Relaxed structures from a DFT study of Ge on Se's site in MgZn3Se4 (P-43m)

They can include metastable forms and reference structures, such as a clean host or a free molecule. Learned potentials proposed many of the starting structures, and made any amorphous part.

A periodic cell (GeMg6Se23Zn18), relaxed in DD-RSH-CAM:
48
Lattice="-5.7376 -5.7376 5.7376 -5.7376 5.7376 5.7376 -5.7376 0 -11.4751" pbc="T T T"
Se -7.018 -1.29 -10.099
Se -7.182 1.415 -7.151
Zn -8.916 -3.185 -6.243
Mg -11.293 -5.524 -5.867
Mg -5.975 -0.243 -5.651
Mg -11.46 -0.034 -5.74
Zn -8.568 2.854 -5.718
Se -4.42 1.298 -4.282
Se -9.981 1.418 -4.296
Se -7.616 -1.863 -4.193
Ge -9.629 -3.945 -4.019
Zn -11.377 2.934 -2.955
Zn -2.897 -0.038 -2.878
Zn -5.751 2.791 -2.851
Zn -11.453 -2.843 -2.818
Zn -8.714 -0.086 -2.782
Zn -5.825 -2.914 -2.743
Se -12.822 1.448 -1.616
Se -15.685 -1.438 -1.46
Se -7.251 1.407 -1.453
Se -4.307 -1.454 -1.429
Se -10.043 4.288 -1.399
Se -10.123 -1.408 -1.282
Se -7.152 -4.309 -1.234
Mg -5.778 -0.004 0.031
Zn -8.632 2.846 0.019
Zn -8.736 -2.932 0.058
Mg -11.58 0.07 0.121
Se -7.308 -1.444 1.437
Se -4.288 1.483 1.438
Se -12.94 -1.507 1.537
Se -10.066 1.513 1.534
Se -7.193 4.237 1.495
Zn -5.795 -2.824 2.762
Zn -2.8 0.062 2.789
Zn -8.642 0.029 2.902
Zn -5.719 2.866 2.91
Zn -14.249 0.024 2.982
Se -4.316 -1.375 4.101
Se -7.199 -4.252 4.209
Se -10.039 -1.483 4.269
Se -7.188 1.465 4.309
Zn -8.611 -2.873 5.701
Zn -8.526 2.954 5.75
Mg -11.393 -0.048 5.847
Se -7.196 -1.5 7.162
Se -9.946 1.518 7.208
Zn -8.549 -0.026 8.539

A periodic cell (GeMg6Se23Zn18, charge +2, net moment 2 μB), relaxed in DD-RSH-CAM:
48
Lattice="-5.7376 -5.7376 5.7376 -5.7376 5.7376 5.7376 -5.7376 0 -11.4751" pbc="T T T"
Se -6.727 -0.996 -9.754
Zn -8.622 0.15 -8.552
Se -7.285 1.472 -6.989
Zn -8.359 -2.598 -6.077
Mg -11.441 -0.004 -5.71
Mg -5.778 -0.015 -5.603
Zn -8.654 2.944 -5.594
Se -7.298 -1.52 -4.229
Se -10.047 1.475 -4.243
Ge -10.692 -4.96 -3.795
Zn -2.891 0.013 -2.962
Zn -8.661 0.021 -2.836
Zn -11.347 2.865 -2.75
Zn -5.745 2.883 -2.825
Zn -11.689 -2.784 -2.645
Se -15.637 -1.513 -1.558
Se -4.307 -1.433 -1.539
Se -12.92 1.427 -1.504
Se -7.2 1.438 -1.466
Se -7.214 -4.252 -1.423
Se -10.051 -1.462 -1.446
Se -10.007 4.2 -1.209
Zn -8.653 -2.867 0.011
Mg -11.478 0.007 0.041
Mg -5.743 -0.014 -0.029
Zn -8.516 2.765 0.12
Se -7.215 -1.444 1.4
Se -4.255 1.433 1.397
Se -10.058 -4.241 1.474
Se -12.946 -1.41 1.524
Se -10.005 1.409 1.507
Se -7.155 4.272 1.492
Zn -5.755 -2.832 2.755
Zn -11.499 2.811 2.835
Zn -5.674 2.841 2.806
Zn -8.59 -0.059 2.875
Zn -14.261 -0.186 3.15
Se -7.264 -4.184 4.144
Se -4.311 -1.426 4.192
Se -7.111 1.423 4.239
Se -10.03 -1.433 4.302
Mg -5.887 5.601 5.23
Zn -8.839 2.612 5.375
Zn -8.631 -2.857 5.711
Mg -11.489 0.006 5.757
Se -7.161 -1.505 7.15
Se -9.97 1.49 7.172
Zn -8.553 -0.012 8.503

A periodic cell (GeMg6Se23Zn18, charge +1, net moment 1 μB), relaxed in r2SCAN:
48
Lattice="-5.7376 -5.7376 5.7376 -5.7376 5.7376 5.7376 -5.7376 0 -11.4751" pbc="T T T"
Se -7.249 -1.475 -9.901
Se -10.034 -1.566 -7.097
Se -7.411 1.427 -7.099
Mg -5.645 0.082 -5.838
Zn -8.414 -2.823 -5.678
Mg -11.504 -0.033 -5.697
Zn -8.722 2.906 -5.646
Se -7.002 -1.406 -4.303
Se -10.035 1.428 -4.221
Ge -9.843 -3.786 -3.78
Zn -12.054 -3.149 -3.135
Zn -8.502 -0.026 -2.944
Zn -2.871 -0.001 -2.89
Zn -11.448 2.866 -2.828
Se -9.875 -1.811 -1.822
Se -4.226 -1.473 -1.474
Se -7.187 1.455 -1.504
Se -9.929 4.321 -1.542
Se -15.823 -1.375 -1.352
Se -12.897 1.44 -1.428
Mg -11.369 -0.194 -0.201
Zn -8.491 -2.914 -0.026
Mg -5.715 0.001 -0.021
Mg -0.218 0.012 0.034
Zn -8.586 2.861 -0.027
Se -9.997 1.376 1.334
Se -9.963 -4.23 1.431
Se -12.9 -1.458 1.397
Se -7.193 -1.45 1.456
Se -4.309 1.48 1.513
Se -7.203 4.258 1.47
Zn -11.474 -2.877 2.828
Zn -8.597 0.018 2.841
Zn -11.346 2.833 2.811
Zn -5.769 -2.857 2.881
Zn -3.004 -0.054 2.936
Zn -14.129 0.041 2.902
Zn -5.767 2.894 2.922
Se -10.032 -1.453 4.21
Se -7.268 -4.218 4.279
Se -12.75 1.47 4.301
Se -7.214 1.457 4.296
Zn -8.723 -2.845 5.709
Mg -11.398 -0.053 5.8
Zn -8.601 2.862 5.757
Se -7.422 -1.378 7.187
Se -10.023 1.506 7.245
Zn -8.693 0.073 8.695
